Calculated properties

We ran r²SCAN+rVV10 on monoclinic Mg2 S2 Si3 Te6 (#5) and found that its magnetic moment is 0.00 μ_B/atom. When tetragonal Ni1 Pt1 S2 (#76) is calculated with r²SCAN+rVV10, the magnetic moment is 0.00 μ_B/atom. When Fe8Rh3Pd (Immm) is calculated with r2SCAN, the magnetic moment is 2.29 μ_B/atom. When triclinic InVO4 (indium vanadate) (#2) is calculated with r2SCAN, the magnetic moment is 0.00 μ_B/atom. When monoclinic Cu1 La3 O5 (#11) is calculated with r2SCAN, the magnetic moment is 0.00 μ_B/atom. When monoclinic As4 Ca3 Ga3 (#10) is calculated with r2SCAN, the magnetic moment is 0.00 μ_B/atom. We ran r²SCAN+rVV10 on orthorhombic As5 La3 Mo1 (#62) and found that its magnetic moment is 0.00 μ_B/atom. We ran r2SCAN on trigonal Ca2 Cu1 Sn2 Zn1 (#156) and found that its magnetic moment is 0.00 μ_B/atom. We ran r2SCAN on orthorhombic Cu1 In5 Sr1 (#65) and found that its magnetic moment is 0.00 μ_B/atom. We ran r²SCAN+rVV10 on triclinic Ba1 C2 W1 (#1) (remark: the magnetic order is undecided) and found that its magnetic moment is 0.02 μ_B/atom. When tetragonal VO2 (vanadium dioxide) (#128) is calculated with r²SCAN+U, the magnetic moment is 0.00 μ_B/atom. We ran r²SCAN+U+rVV10 on triclinic Bi1 Co2 Ga1 O5 (#1) and found that its magnetic moment is 0.08 μ_B/atom. When tetragonal Mg2 Ti3 (#129) is calculated with r2SCAN, the magnetic moment is 0.00 μ_B/atom. We ran r2SCAN on orthorhombic In2 La1 (#74) and found that its magnetic moment is 0.13 μ_B/atom. We ran r2SCAN on Sr2La2O5 (P21/m) and found that its magnetic moment is 0.00 μ_B/atom. We ran r2SCAN on monoclinic Co2 O7 Rb6 (#14) and found that its magnetic moment is 0.00 μ_B/atom. We ran r²SCAN+rVV10 on rhombohedral Bi2 Ir1 Te5 (#166) and found that its magnetic moment is 0.00 μ_B/atom. We ran r²SCAN+rVV10 on monoclinic Cu1 Mn1 O1 Se1 (#14) and found that its magnetic moment is 0.00 μ_B/atom. We ran r²SCAN+rVV10 on tetragonal In2 Sb4 Sn1 Zn1 (#123) and found that its magnetic moment is 0.00 μ_B/atom. We ran HSE06 on Cu3O2(O2) (P-1) and found that its magnetic moment is 0.00 μ_B/atom. We ran r²SCAN+U on trigonal Ca11 Fe2 O14 (#164) and found that its magnetic moment is 0.00 μ_B/atom. We ran r²SCAN+rVV10 on PdZrF8 (Cccm) and found that its magnetic moment is 0.00 μ_B/atom. When trigonal Fe2 Li2 O9 Ru2 (#165) is calculated with r2SCAN, the magnetic moment is 0.00 μ_B/atom. When rhombohedral Ca6 Ge4 La2 Mn3 Ni1 O24 (#148) is calculated with r2SCAN, the magnetic moment is 0.28 μ_B/atom. When orthorhombic Li1 N1 O1 Zr1 (#63) is calculated with r²SCAN+rVV10, the magnetic moment is 0.00 μ_B/atom. When NiIrO3 (P-1) is calculated with r²SCAN+U, the magnetic moment is 0.00 μ_B/atom. We ran r2SCAN on orthorhombic Co1 Se4 Sr2 (#57) (remark: the magnetic order is undecided) and found that its magnetic moment is 0.00 μ_B/atom. When trigonal Ge1 Mo1 Na1 P3 (#156) is calculated with r²SCAN+rVV10, the magnetic moment is 0.00 μ_B/atom. When rhombohedral Ni1 Sb2 Te5 (#148) is calculated with r²SCAN+rVV10, the magnetic moment is 0.00 μ_B/atom. We ran r²SCANh on 8H-SiC (P63mc) and found that its magnetic moment is 0.00 μ_B/atom. When Au2AgGa (Pnma) is calculated with r2SCAN, the magnetic moment is 0.00 μ_B/atom. When CoVWN4 (P4122) is calculated with r2SCAN, the magnetic moment is 0.29 μ_B/atom.